Calculated properties

Compound  Space group  System  Functional  Result
(100)-oriented BaPt$_{4}$Si$_{4}$ surface  I4/m, tetragonal  top layer Ba, then 2 Si and, on the other side, top layer 2 Si, then Pt  r2SCAN  average surface energy of the two slab faces 1.11 J/m^2; average of the principal surface stresses (mean of both faces, tension positive) 1.8 N/m
(20$\bar{1}$)-oriented Ce$_{4}$Ni$_{6}$Al$_{23}$ surface  C2/m, monoclinic  top layer Al, then Al and Al  r2SCAN  average surface energy of the two slab faces 1.50 J/m^2; average of the principal surface stresses (mean of both faces, tension positive) 1.1 N/m
(100)-oriented Y$_{2}$ScMgO surface  P4/mmm, tetragonal  top layer YScO, then YMg and, on the other side, top layer YMg, then YScO  r2SCAN  average surface energy of the two slab faces 1.08 J/m^2; average of the principal surface stresses (mean of both faces, tension positive) 1.4 N/m
Ag2ZnSnS4  I-42m  (101) surface, ending in half a plane of Zn over S  r2SCAN  average surface energy of the two slab faces 0.47 J/m^2; offset of occupied surface levels above the VB edge 0.13 eV; average of the principal surface stresses (mean of both faces, tension positive) -0.2 N/m
(101)-oriented V$_{6}$MoMn surface  P4/mmm, tetragonal  top layer half a plane of V, then 2 V and MoMn  r2SCAN  average surface energy of the two slab faces 2.73 J/m^2; average of the principal surface stresses (mean of both faces, tension positive) 0.7 N/m
Hg5Te4S  R3m  (10-11) surface, ending in half a plane of Hg over Te, Hg and Te and, on the other side, ending in half a plane of Hg over Te, Hg and S  r²SCAN+rVV10  average surface energy of the two slab faces 0.32 J/m^2; average of the principal surface stresses (mean of both faces, tension positive) 0.1 N/m
(20$\bar{1}$)-oriented CuHgInTe$_{3}$ surface  Cm, monoclinic  top layer Te, then Cu and, on the other side, top layer Hg, then Te  r²SCAN+rVV10  average surface energy of the two slab faces 0.47 J/m^2; average of the principal surface stresses (mean of both faces, tension positive) 0.3 N/m
SrAs  P-62m  (11-20) surface, ending in Sr over 2 Sr and 6 As and, on the other side, ending in 2 Sr over Sr and 6 As  r²SCAN+rVV10  average surface energy of the two slab faces 0.80 J/m^2; offset of occupied surface levels above the VB edge 0.11 eV; average of the principal surface stresses (mean of both faces, tension positive) 0.3 N/m
(110)-oriented ordered Ba$_{1.5}$Ca$_{0.5}$Si surface  Ibam, orthorhombic  top layer Si, then Ba  r2SCAN  average surface energy of the two slab faces 0.60 J/m^2; average of the principal surface stresses (mean of both faces, tension positive) 0.1 N/m
Sc2Ni  Fd-3m  (111) surface, ending in half a plane of Sc over Ni  r2SCAN  average surface energy of the two slab faces 1.47 J/m^2; average of the principal surface stresses (mean of both faces, tension positive) 1.5 N/m
(110)-oriented pyrite-type PtSb$_{2}$ surface  Pa$\bar{3}$, cubic  top layer Sb, then PtSb and, on the other side, top layer PtSb, then Sb  r2SCAN  average surface energy of the two slab faces 1.18 J/m^2; average of the principal surface stresses (mean of both faces, tension positive) 0.1 N/m
(101)-oriented Ca$_{2}$Rh$_{4}$ZnGa$_{3}$ surface  P$\bar{4}$m2, tetragonal  top layer half a plane of Ca, then RhGa and, on the other side, top layer half a plane of Ca, then RhZn  r2SCAN  average surface energy of the two slab faces 1.38 J/m^2; average of the principal surface stresses (mean of both faces, tension positive) 1.0 N/m
(100)-oriented BaTi$_{2}$O$_{5}$ surface  C2, monoclinic  top layer O, then Ba and, on the other side, top layer O, then TiO  r2SCAN  average surface energy of the two slab faces 0.97 J/m^2; offset of occupied surface levels above the VB edge 0.35 eV; average of the principal surface stresses (mean of both faces, tension positive) 2.1 N/m
(001)-oriented Rh$_{2}$CoSn surface  I4/mmm, tetragonal  top layer 2 Rh, then CoSn and, on the other side, top layer CoSn, then 2 Rh  r2SCAN  average surface energy of the two slab faces 2.10 J/m^2; average of the principal surface stresses (mean of both faces, tension positive) 2.2 N/m
Zn2Sn2AsP3  C2  (110) surface, ending in half a plane of Zn over As and, on the other side, ending in half a plane of Zn over P  r2SCAN  average surface energy of the two slab faces 0.89 J/m^2; average of the principal surface stresses (mean of both faces, tension positive) 0.7 N/m
(111)-oriented epsilon-CoSi surface  -  top layer Co, then 3 Si and, on the other side, top layer Si, then 3 Co  r2SCAN  average surface energy of the two slab faces 2.53 J/m^2; average of the principal surface stresses (mean of both faces, tension positive) 2.3 N/m
(211)-oriented cubic Mg$_{3}$P$_{2}$ surface  -  top layer Mg$_{2}$P$_{2}$, then MgP and, on the other side, top layer MgP, then 3 Mg  r2SCAN  average surface energy of the two slab faces 1.10 J/m^2; average of the principal surface stresses (mean of both faces, tension positive) 0.1 N/m
(100)-oriented Fe$_{6}$AlGe surface  P4/mmm, tetragonal  top layer 4 Fe, then Fe$_{2}$AlGe and, on the other side, top layer Fe$_{2}$AlGe, then 4 Fe  r2SCAN  average surface energy of the two slab faces 2.22 J/m^2; average of the principal surface stresses (mean of both faces, tension positive) 2.5 N/m
ZnBeTe2  Pmn21  (010) surface, ending in Te over Zn and, on the other side, ending in BeTe over BeTe  r²SCAN+rVV10  average surface energy of the two slab faces 0.46 J/m^2; average of the principal surface stresses (mean of both faces, tension positive) 0.2 N/m
(10$\bar{1}$)-oriented CrV$_{3}$O$_{9}$ surface  C2/c, monoclinic  top layer O, then O  r²SCAN+U  average surface energy of the two slab faces 0.73 J/m^2; offset of occupied surface levels above the VB edge 0.94 eV; average of the principal surface stresses (mean of both faces, tension positive) -0.1 N/m
(110)-oriented LiSr$_{3}$IrO$_{6}$ surface  C2/c, monoclinic  top layer O, then LiSr and, on the other side, top layer Sr, then O  r2SCAN  average surface energy of the two slab faces 1.20 J/m^2; average of the principal surface stresses (mean of both faces, tension positive) 0.4 N/m
(103)-oriented AgCuCdSiSe$_{4}$ surface  I$\bar{4}$, tetragonal  top layer Se, then Si and, on the other side, top layer Ag, then Se  r2SCAN  average surface energy of the two slab faces 0.38 J/m^2; average of the principal surface stresses (mean of both faces, tension positive) 0.5 N/m
(112)-oriented LaZn$_{2}$GaAl surface  Imm2, orthorhombic  top layer Zn, then LaZnAl and, on the other side, top layer Ga, then LaZnAl  r2SCAN  average surface energy of the two slab faces 1.16 J/m^2; average of the principal surface stresses (mean of both faces, tension positive) 1.1 N/m
(11$\bar{2}$3)-oriented ordered CdTe$_{0.2}$S$_{0.8}$ surface  R3m, rhombohedral  top layer Te, then Cd and, on the other side, top layer Cd, then S, Cd, S, Cd, S, Cd and S  r²SCAN+rVV10  average surface energy of the two slab faces 0.54 J/m^2; average of the principal surface stresses (mean of both faces, tension positive) 0.1 N/m
(10$\bar{1}$1)-oriented Y$_{8}$SiAs$_{4}$S$_{3}$ surface  R$\bar{3}$m, rhombohedral  top layer half a plane of As$_{2}$S$_{2}$, then 4 Y  r2SCAN  average surface energy of the two slab faces 1.61 J/m^2; average of the principal surface stresses (mean of both faces, tension positive) -0.5 N/m
(110)-oriented Hg$_{4}$TeSe$_{2}$S surface  I$\bar{4}$2m, tetragonal  top layer Hg$_{2}$TeS, then Hg and, on the other side, top layer Hg, then 2 Se  r²SCAN+rVV10  average surface energy of the two slab faces 0.31 J/m^2; average of the principal surface stresses (mean of both faces, tension positive) 0.3 N/m
(001)-oriented Zn$_{2}$SnSiAs$_{4}$ surface  I$\bar{4}$, tetragonal  top layer half a plane of As, then ZnSi and, on the other side, top layer half a plane of As, then ZnSn  r2SCAN  average surface energy of the two slab faces 0.88 J/m^2; depth of empty surface states below the conduction band minimum 0.22 eV; average of the principal surface stresses (mean of both faces, tension positive) 1.0 N/m
(0001)-oriented Y$_{3}$IrCu$_{2}$Al$_{3}$ surface  P$\bar{6}$2m, hexagonal  top layer Y$_{3}$Ir, then Cu$_{2}$Al$_{3}$ and, on the other side, top layer Cu$_{2}$Al$_{3}$, then Y$_{3}$Ir  r2SCAN  average surface energy of the two slab faces 1.65 J/m^2; average of the principal surface stresses (mean of both faces, tension positive) 0.1 N/m
(001)-oriented Ti$_{6}$Mn$_{5}$Si surface  Pmmn, orthorhombic  top layer 2 Ti, then 2 Mn and, on the other side, top layer Mn, then Ti$_{2}$Si  r2SCAN  average surface energy of the two slab faces 1.89 J/m^2; average of the principal surface stresses (mean of both faces, tension positive) 0.0 N/m
(110)-oriented Cu$_{2}$GaAlS$_{4}$ surface  I$\bar{4}$, tetragonal  top layer CuGaS$_{2}$, then CuAlS$_{2}$ and, on the other side, top layer CuAlS$_{2}$, then CuGaS$_{2}$  r2SCAN  average surface energy of the two slab faces 0.59 J/m^2; average of the principal surface stresses (mean of both faces, tension positive) 0.4 N/m
(110)-oriented ZrFe$_{4}$Al$_{8}$ surface  I4/mmm, tetragonal  top layer 2 Fe, then 2 Al and, on the other side, top layer 2 Al, then 2 Al and ZrFe$_{2}$  r2SCAN  average surface energy of the two slab faces 2.09 J/m^2; average of the principal surface stresses (mean of both faces, tension positive) 1.0 N/m
Ca2FeNi3Ge4  P-4m2  (001) surface, ending in half a plane of Ca over Ni and, on the other side, ending in half a plane of Ca over Ge  r2SCAN  average surface energy of the two slab faces 1.37 J/m^2; average of the principal surface stresses (mean of both faces, tension positive) -0.3 N/m